HfS2 in R-3m, sheet, 2 layers by evGW0@PBEsol -> theoretical direct gap E_g,dir 3.532 eV
pyrite-type PbO2(110) surface, 5.7 Å slab by HSE12s (remark: doubtful: it includes the strain energy of another functional's geometry) -> surface energy σ 1.2 J/m2